Simulation summary

CaPtBi (space group Pnma) by DFT (r2SCAN) -> plasma frequency 3.37 eV, RMS Fermi velocity 5.02 ×10⁵ m/s, resistivity–mean free path product (ρλ) 23.1 ×10⁻¹⁶ Ω m², minimum plasma energy ħω_p 2.74 eV, maximum plasma energy ħω_p 4.12 eV, ρλ along the most favorable axis 16.1 ×10⁻¹⁶ Ω m²
As1 P1 Ti1 Zr1 (space group P-6m2) by DFT (r2SCAN) -> ρλ product along the least favorable axis 45.3 ×10⁻¹⁶ Ω m²
Sb1 Sc5 Sn2 (space group I4/mcm) by DFT (r2SCAN) -> Sc 3d PDOS per atom integrated over occupied states 1.9, occupied Sc 3d band centre relative to EF -1.48 eV, Sn 5s PDOS per atom integrated over occupied states 1.4, occupied Sn 5s band centre relative to EF -7.81 eV, Sn 5p PDOS per atom integrated over occupied states 3.3, occupied Sn 5p band centre relative to EF -2.52 eV
Eu1 F7 Sn1 (space group P21/c) by DFT (r2SCAN) -> electron effective mass for density of states calculations 16 m_e, effective density of states at the conduction band edge at 300 K 1.6e+21 cm^-3, energy distance to the next-lowest conduction band with the same spin orientation 0.00 eV, energy of the opposite-spin conduction band minimum above the CBM 3.73 eV, m*_DOS,h 27 m_e, 300 K effective density of valence-band states NV 3.5e+21 cm^-3
Sc2Ni2Rh4B (space group I4/mmm) by DFT (r2SCAN) -> ρλ product along the least favorable axis 17.4 ×10⁻¹⁶ Ω m², transport spin polarization Pt -18 %
Th2Ni17-type Lu2Fe17 (space group P63/mmc) by DFT (r2SCAN) -> saturation magnetization 1.95 T, spin polarisation at the Fermi level -47 % [expt.: saturation magnetisation = 1.6 T (Th2Ni17 type, 4.2 K)]
K3La2PuS6 (space group C2/m) by r2SCAN+rVV10 -> mean net atomic charge of K from Bader analysis 0.81 e, mean net atomic charge of La from Bader analysis 1.91 e, mean net atomic charge of Pu from Bader analysis 1.84 e, mean net atomic charge of S from Bader analysis -1.35 e
LaBN (space group Cmcm) by DFT (r2SCAN) -> magnitude of CQ(B) 1.43 MHz, highest zero-field quadrupole resonance frequency of the B nuclei 0.720 MHz, zz component of the N electric-field-gradient tensor in its principal axis system 1.13 ×10²¹ V/m², electric field gradient asymmetry η at the nitrogen nucleus 0.63, magnitude of CQ(N) 0.559 MHz, highest zero-field quadrupole resonance frequency of the N nuclei 0.508 MHz